Computed values

Compound & Symmetry & Functional & Free-carrier plasma frequency ω$_p$ [eV] \\
\hline
Sr$_2$Pt & Pnma, No. 62 & r2SCAN, from the optical spectrum & 2.05 \\